Computed values

compound  symmetry  method  remark  net magnetic moment [μB/atom]  experimental value
Zn(OH)$_{2}$ (zinc hydroxide)  Cm, No. 8  r2SCAN+rVV10  -  0.00  -
EuZn  Pm$\bar{3}$m, No. 221  GGA-PBE  -  0.00  -
Tl2FePdCl6  I4/mmm  r2SCAN+U+rVV10  -  0.00  -
RhSCl  R3m  r2SCAN+rVV10  -  0.00  -
NaSrFe2O6  R3  r²SCAN  the magnetic order is undecided  0.10  -
NaLiCrO$_{3}$  Cc, No. 9  r2SCAN+U  the magnetic order is undecided  0.33  -
CsCl-type rhodium silicide  -  r²SCAN  -  0.00  -
FeVO3  C2/m  r²SCAN  -  0.60  FeVO3 (phase not stated): saturation moment per atom = 0.03 μB (4.2 K, at 11 kG, weak net moment, vibrating coil magnetometer)
NbMnGe  P$\bar{6}$2m, No. 189  r²SCAN  -  0.00  -
CrNbOF$_{5}$  P1, No. 1  r2SCAN+rVV10  -  0.50  -
KEu$_{2}$InSe$_{4}$  Cmmm, No. 65  r2SCAN+rVV10  the magnetic order is undecided  1.73  -
Li$_{2}$SrH$_{4}$  Cmmm, No. 65  r²SCAN  -  0.00  -
HgTa2Se4  Imm2  r2SCAN+rVV10  -  0.00  -
BiThOF5  P21/m  r²SCAN  -  0.00  -
CrReO$_{4}$  C2/m, No. 12  r2SCAN+U  -  0.00  -
MgGe(BO$_{3}$)$_{2}$  R$\bar{3}$, No. 148  r²SCAN  -  0.00  -
ThCuAl  P63mc  r²SCAN  -  0.00  -
Nd$_{2}$Mn$_{2}$CuGe$_{4}$  C222, No. 21  r²SCAN  4f moments left out  0.90  -
Ag$_{2}$SiSe$_{3}$  Cmc2$_{1}$, No. 36  GGA-PBE  -  0.00  -
W$_{2}$OsBe$_{3}$  P6$_{3}$/mmc, No. 194  r²SCAN  -  0.00  -
MnUSnO$_{6}$  P312, No. 149  r2SCAN+U  -  0.56  -
EuIrZn2  Cmcm  r²SCAN  -  0.00  -
TaNbNi$_{2}$B$_{2}$  Pmn2$_{1}$, No. 31  GGA-PBE  -  0.00  -
LuSc$_{2}$Hf$_{6}$  Cmcm, No. 63  r²SCAN  -  0.00  -